DFT results

Pt6NiPdSi8 [Cm]; RPBE (remark: doubtful: it includes the strain energy of another functional's geometry); formation energy referenced to the Pm phases of Pt3NiSi4 and Pt3PdSi4 2.060 meV atom⁻¹